DFT results

## Heusler GaMnCo2, under biaxial strain of -1% in the (111) plane
N12 results
DOS within ~0.2 eV of EF: 0.514 states/eV per atom
mean carrier speed at the Fermi energy: 1.811 10⁵ m/s
spin polarization near the Fermi level: 79.05 %
max. atomic spin moment ms: 2.589 Bohr magnetons
energy difference ΔE with respect to the unstrained lattice: 3.300 meV per atom
mean in-plane stress (negative in compression): -4.559 GPa
observed: unstrained GaMnCo2 (L21, Fm-3m): ordered moment = 3 μB (for Mn)

## CuWHf2 (space group P4/mmm, #123)
rMS-RPBEl results
DOS within ~0.2 eV of EF: 0.879 states/eV per atom
mean carrier speed at the Fermi energy: 4.072 10⁵ m/s

## PbTe3 (space group P4/mmm, #123), constrained to the SnTe3 lattice
DFT (r2SCAN) results
remark: doubtful: the k-mesh, or the interpolation on it, may be too coarse
DOS within ~0.2 eV of EF: 0.398 states/eV per atom
mean carrier speed at the Fermi energy: 11.34 10⁵ m/s

## SnPt2Rh (space group P4/mmm, #123), +2.4% [110] uniaxial strain, lateral dimensions fixed
rev-vdW-DF2 results
DOS within ~0.2 eV of EF: 0.649 states/eV per atom
mean carrier speed at the Fermi energy: 2.847 10⁵ m/s

## Rh2Re (space group Cmcm, #63), at 7.5 GPa
DFT (r2SCAN) results
DOS within ~0.2 eV of EF: 0.586 states/eV per atom

## Ru2Nb (space group I4/mmm, #139), constrained to the MoRu2 lattice
HISS+SOC results
DOS within ~0.2 eV of EF: 0.477 states/eV per atom
mean carrier speed at the Fermi energy: 5.827 10⁵ m/s

## Ti3MnFe2 (space group P4/mmm), at 8 GPa
SCAN results
DOS within ~0.2 eV of EF: 0.478 states/eV per atom
spin polarization near the Fermi level: -52.49 %
max. atomic spin moment ms: 0.718 Bohr magnetons

## Ga2Au2Ba (space group I4/mmm, #139), +0.75% uniaxial deformation along [001]
mBEEF results
DOS within ~0.2 eV of EF: 0.521 states/eV per atom
energy difference ΔE with respect to the unstrained lattice: 0.321 meV per atom
applied uniaxial stress (σ > 0 for tension): 0.581 GPa

## L11 PdPt
SOGGA results
DOS within ~0.2 eV of EF: 1.855 states/eV per atom
mean carrier speed at the Fermi energy: 3.577 10⁵ m/s
Drude ħω_p (rms average over x, y and z): 7.863 eV
ωp (basal plane): 8.037 eV
intraband plasma frequency ωp (E ∥ c): 7.502 eV
(ρλ)_avg over directions: 4.072 10⁻¹⁶ Ω m²

## VMnIn2 (space group F-43m)
DFT (r2SCAN) results
DOS within ~0.2 eV of EF: 0.958 states/eV per atom
mean carrier speed at the Fermi energy: 3.371 10⁵ m/s
spin polarization near the Fermi level: 14.81 %
max. atomic spin moment ms: 4.284 Bohr magnetons

## Al2PtNi (space group P4/mmm, #123), constrained to the RuPtAl2 lattice
optB88-vdW results
DOS within ~0.2 eV of EF: 0.400 states/eV per atom
mean carrier speed at the Fermi energy: 7.170 10⁵ m/s
max. atomic spin moment ms: 0.000 Bohr magnetons

## V4CN (space group C2/m, #12), constrained to the Ta4CN lattice
MS-PBEl results
DOS within ~0.2 eV of EF: 0.773 states/eV per atom

## Cu2LaGe2 (space group I4/mmm, #139)
HISS+SOC results
DOS within ~0.2 eV of EF: 0.214 states/eV per atom

## RuIrGeSi (space group Cmmm)
r²SCAN+SOC results
DOS within ~0.2 eV of EF: 0.407 states/eV per atom

## Al2GaN2Sb (space group Cm, #8)
hybrid DFT (HSE06) results
DOS within ~0.2 eV of EF: 0.122 states/eV per atom

## GeSe2 (space group P63mc, #186), under biaxial strain of -1.5% in the (0001) plane
optPBE-vdW results
DOS within ~0.2 eV of EF: 0.335 states/eV per atom
energy difference ΔE with respect to the unstrained lattice: 4.771 meV per atom
mean in-plane stress (negative in compression): -2.029 GPa